Simulation summary

compound  symmetry  system  experimental value  method  remark  result
barium aluminum niobate (Ba2AlNbO6)  P4/mmm  -  -  DFT (PBEsol)  -  lowest optical phonon frequency at Γ (imaginary shown as negative) 64.28 cm⁻¹
Br6 Rb2 Sn1 Sr1  P2_1/c  -  -  SevenNet-0 (machine-learned potential)  -  lowest optical phonon frequency at Γ (imaginary shown as negative) -52.74 cm⁻¹
Al2 As1 In1 Sb2  P3m1  -  -  PET-OMat-S (machine-learned potential)  -  lowest optical phonon frequency at Γ (imaginary shown as negative) 42.14 cm⁻¹
Ag2CuSn  Pm  -  -  MACE-MPA-0 (machine-learned potential)  -  lowest optical phonon frequency at Γ (imaginary shown as negative) 49.16 cm⁻¹
yttrium orthoaluminate (YAlO3)  R32  -  -  SevenNet-0 (machine-learned potential)  -  lowest optical phonon frequency at Γ (imaginary shown as negative) 144.4 cm⁻¹
Ca1 P2 Pt2  I4/mmm  -  -  PET-OMat-S (machine-learned potential)  -  lowest optical phonon frequency at Γ (imaginary shown as negative) -61.24 cm⁻¹
O8 Ta2 Ti1 W1  Pm  -  -  MACE-MPA-0 (machine-learned potential)  doubtful: it relaxed to a cell whose proportions differ from the given one's by over 8%  lowest optical phonon frequency at Γ (imaginary shown as negative) 57.28 cm⁻¹
Bi1 Li1 O2  P-6m2  -  -  SevenNet-0+D3(BJ) (machine-learned potential)  -  lowest optical phonon frequency at Γ (imaginary shown as negative) -58.65 cm⁻¹
strontium stannate (SrSnO3)  Imma  -  -  DFT (PBEsol)  -  lowest optical phonon frequency at Γ (imaginary shown as negative) 77.74 cm⁻¹; average electronic part of the relative permittivity 4.429; orientationally averaged refractive index in the long-wavelength limit 2.105
L10 TiGa  P4/mmm  -2.4% biaxial strain in the (001) plane  -  PET-MAD-S 1.6 (machine-learned potential)  -  lowest optical phonon frequency at Γ (imaginary shown as negative) 206.4 cm⁻¹
Co3 Pt1 Si2 Ti2  Pm  -  -  PET-OMat-S (machine-learned potential)  -  lowest optical phonon frequency at Γ (imaginary shown as negative) 70.51 cm⁻¹
Ge2 N4 Sn1 Zn1  Cm  -  -  PET-MAD-S 1.6 (machine-learned potential)  -  lowest optical phonon frequency at Γ (imaginary shown as negative) -57.16 cm⁻¹
Al2AgCuCl8  P-4  -  -  SevenNet-l3i5 (machine-learned potential)  -  lowest optical phonon frequency at Γ (imaginary shown as negative) 30.30 cm⁻¹
Cd1 Fe1 Ir1 Pb1  P4mm  -  -  SevenNet-l3i5 (machine-learned potential)  -  lowest optical phonon frequency at Γ (imaginary shown as negative) 74.55 cm⁻¹
Ge3 Si5  Cmm2  -  -  MACE-MPA-0 (machine-learned potential)  -  lowest optical phonon frequency at Γ (imaginary shown as negative) 106.0 cm⁻¹
Al2 As1 P1  R3m  -  -  DFT (PBEsol)  -  lowest optical phonon frequency at Γ (imaginary shown as negative) 85.22 cm⁻¹
PbMgSSe  R3m  -  -  BLYP  -  lowest optical phonon frequency at Γ (imaginary shown as negative) 36.52 cm⁻¹
InGaSb2  P3m1  -  -  PBEsol+D3  -  lowest optical phonon frequency at Γ (imaginary shown as negative) 29.34 cm⁻¹
TaNbP2  Imm2  +1% uniaxial strain along [100]  -  DFT (PBE)  doubtful: the k-mesh, or the interpolation on it, may be too coarse  lowest optical phonon frequency at Γ (imaginary shown as negative) 155.9 cm⁻¹
wurtzite zinc sulphide  P6_3mc  -  ZnS (phase not stated): electronic permittivity = 5  DFT (PBEsol)  -  lowest optical phonon frequency at Γ (imaginary shown as negative) 65.13 cm⁻¹; average electronic part of the relative permittivity 5.991
tungsten(VI) oxide (WO3)  Pm-3m  ε_biax = +2.4% in the (001) plane  -  PET-OMat-S (machine-learned potential)  -  lowest optical phonon frequency at Γ (imaginary shown as negative) -197.8 cm⁻¹
Al3 Ga1 N4  P-4m2  -3.6% biaxial (110) strain at constant perpendicular cell length  -  DFT (PBEsol)  -  lowest optical phonon frequency at Γ (imaginary shown as negative) 184.4 cm⁻¹
Br1 Cl1 K2  R-3m  -  -  PET-OMat-S+D3(BJ) (machine-learned potential)  -  lowest optical phonon frequency at Γ (imaginary shown as negative) 88.43 cm⁻¹
La1 Na1 O6 Zr2  Imm2  uniaxially strained by +2% along [010]  -  DFT (PBEsol)  -  lowest optical phonon frequency at Γ (imaginary shown as negative) -28.27 cm⁻¹; average electronic part of the relative permittivity 4.835; orientationally averaged refractive index in the long-wavelength limit 2.199